Simulation summary

1. Pb2P2S7(001) (C2, #5), 7.3 Å thick: HSE06@PBE ionization potential 6.43 eV
2. InSc2YN4(100) (I-4m2, #119), 9.3 Å thick: RPBE ionization potential 3.29 eV
3. OsSe2, film, in (001) orientation,, ca. 9 Å thick, outermost selenium exchanged for sulfur: GGA-PBEsol ionization potential 4.96 eV
4. reidite (ZrSiO4), (001) slab, 5.3 Å thick: GGA-PBE ionization potential 7.33 eV
5. SnPtSSe3 (Pm), sheet, 1 layer: GGA-PBEsol (remark: doubtful) ionization potential 5.32 eV
6. Rb4HCl3(110) (P4/mmm, #123), 16.1 Å thick: PBE+D3(BJ) ionization potential 3.93 eV
7. BiOBr, 2D slab: GGA-PBE ionization potential 7.47 eV
8. GaAlTe2 (P3m1), sheet, 1 layer: PBE+D3 (remark: doubtful) ionization potential 5.12 eV
9. Sn2Ge2SSe3 (Pm, #6), 2D slab, 2 layers thick: rev-vdW-DF2 (remark: doubtful) ionization potential 4.95 eV
10. Pb2TeS(11-20) (R-3m, #166), 8.7 Å thick: HSEsol ionization potential 5.13 eV
11. Ge2Si(100) (Imma, #74), 7.9 Å slab, dangling bonds saturated with H: DFT-LDA ionization potential 4.28 eV
12. bulk Janus 3R-MoSSe, 2D slab, 1 ML: r2SCAN+rVV10 (remark: doubtful) ionization potential 6.21 eV
13. AlInN2(110) (I-42d, #122), 6.6 Å thick: HSE06@PBE ionization potential 6.07 eV
14. SnSe2, neutral point defect Sn(Se) in a sheet, +0.5% in-plane biaxial strain, 36-atom supercell: GGA-PBE (remark: doubtful) ionization potential 5.45 eV
15. Ga3In2As5(100) (I-4m2, #119), 6.2 Å thick: GGA-PBEsol ionization potential 4.84 eV
16. SnZnBr6 (R3, #146), 2D slab, 2 layers thick: PBE+D3 ionization potential 7.22 eV
17. HgCdS2(100) (Pmn21, #31), 6.3 Å thick: r²SCAN ionization potential 6.15 eV
18. Zn2SSe (P3m1), (11-20) surface, 7.9 Å film: GGA-PBE ionization potential 5.98 eV
19. GaIn2Sb3(11-20) (P3m1, #156), 6.8 Å thick: RPBE+D3 ionization potential 4.35 eV
20. BiNaS2(11-20) (R-3m, #166), 8.1 Å thick: GGA-PBE ionization potential 4.87 eV
21. zinc-blende SiGe(110) (F-43m, #216), 6.0 Å slab, dangling bonds saturated with H: HSEsol ionization potential 5.19 eV
22. ZnMgO2(100) (Pmn21, #31), 6.5 Å thick: HSE06@PBE ionization potential 7.24 eV
23. MgF2 (Pa-3), (001) surface, 10.0 Å film: GGA-PBE ionization potential 8.22 eV
24. Ga2TeSe (R3m, #160), 2D slab, 3 layers thick: PBEsol+D3(BJ)+SOC (remark: doubtful) ionization potential 5.19 eV
25. monoclinic Cu2GeS3(010) (Cc, #9), 16.7 Å thick: PW91 ionization potential 5.13 eV
26. In5As2Sb3(100) (I-4m2, #119), 9.2 Å thick: DFT-LDA ionization potential 4.76 eV
27. Li2O (Fm-3m), (111) surface, 10.5 Å film: RPBE ionization potential 3.72 eV
28. 2H-ZnSe(10-10), 10.5 Å thick: GGA-PBE ionization potential 5.69 eV [experiment: ZnSe (F-43m): ionisation energy = 6.7 eV (sum of band gap and electron affinity)]
29. CdCaF4(101) (P4/mmm, #123), 9.5 Å thick: PBE0@PBE ionization potential 10.12 eV
30. Al4GaP4As(11-20) (R3m, #160), 3.9 Å thick: DFT-LDA ionization potential 6.06 eV
31. Al2NP(11-20) (R3m, #160), 8.6 Å thick: GGA-PBEsol ionization potential 4.99 eV
32. corundum-type In2O3(0001) (R-3c, #167), 9.7 Å thick: PW91 ionization potential 6.59 eV [experiment: In2O3 (Ia-3): ionisation energy = 8.15 eV]